HSE06 predicts that V_O near the a-Al2O3/a-In3GaZn2O8 interface (3.2 Å into the amorphous Al2O3 from interface 2, at a site bonded to 3 Al) (remark: one site in one model) has an integrated spin density in charge state +1 of 1 μB, a d_min(Al–Al) across the vacancy, q = +1 of 3.08 Å and a peak single-atom spin from Hirshfeld population analysis, on Al, in the +1 charge state of 0.41 μB. r2SCAN gives the sulfur-containing Σ = 13 (431)[-111] symmetrical tilt boundary in body-centred cubic Mo (0.99 solute atoms per nm²) (remark: this method missed its lab check) an impurity segregation energy at its preferred segregation site, relative to its preferred site in bulk molybdenum (negative if bound) of -2.10 eV. optB88-vdW//rev-vdW-DF2 gives Ru(C6H6)(chd) adsorbed on Ru(0001) precovered with 10.1 H per nm² (1.59 nm² cell, chd: 1,3-cyclohexadiene) (remark: the same calculation in rev-vdW-DF2 missed its lab check on clean surfaces; the search may have missed a lower arrangement of the layer) an E_ads (negative if bound) of -1.35 eV and an adsorption energy penalty vs. the clean surface (positive = weaker binding) of 0.30 eV. HSE06 predicts that a V_O + NH complex near the a-Al2O3/a-InGaZnO4 interface (0.7 Å into the amorphous InGaZnO4 from interface 2) (remark: one site in one model; the passivant doesn't stay bonded at the defect) has an integrated spin density in charge state +3 of 1 μB and a peak single-atom spin from Hirshfeld population analysis, on N, in the +3 charge state of 0.63 μB. r²SCAN+rVV10 predicts that (111)-oriented polar orthorhombic Hf0.5Zr0.5O2 (space group Pca2_1) between short-circuited (0001)-oriented ruthenium electrodes (6 cation planes thick, ordered alloy, hcp Ru strained to fit the film, abrupt single-domain model, polarization counted from cubic fluorite, with 1/2 O removed and 1/2 N added for each outermost cation at its top interface, polarized toward the top interface, at the interface that the polarization points toward) (remark: not checked against measurements) has a furthest extent of the film's oxygen beyond its last cation layer towards the electrode of 0.47 Å. ωB97M-V//r²SCAN+rVV10 gives the etch step (*O)3Si(OH) + HBr(g) → (*O)3SiBr + H2O(g) (HBr replacing OH) on amorphous SiO2 with 4.1 OH per nm² (at a site where one Si atom starts bonded to O at 1.59, O at 1.61, O at 1.64, O at 1.65 Å, 1.45 nm² cell) (remark: r2SCAN+rVV10 missed its lab check on barriers; a lower path may exist; one patch of a glass that a learned potential made; one site of one small amorphous model; the surface is metastable, as it has a lower form) an activation barrier relative to the adsorbed state of 1.24 eV, a transition-state energy relative to the separated reactants of 0.89 eV, a reverse activation barrier relative to the adsorbed products of 0.55 eV and an overall barrier including desorption (largest rise from any state to a later one) of 1.24 eV. HSE06 on r²SCAN geometries gives Ga2O3 (C2/m) (β-gallia-type structure, axes b < c < a, β = 104°, in shear on (001) along [010], other stresses relaxed) (remark: on a coarse k-mesh that may miss the band edges) an energy gap E_g at the strain of maximum r2SCAN stress of 4.12 eV. PBE0-D3(BJ)//ωB97X-D3(BJ) gives gaseous Mo(C6H6)(CO)⁻ (doublet, anion of: (benzene)(carbonyl)molybdenum) an electronic energy difference E(quartet) − E(doublet) of 0.21 eV.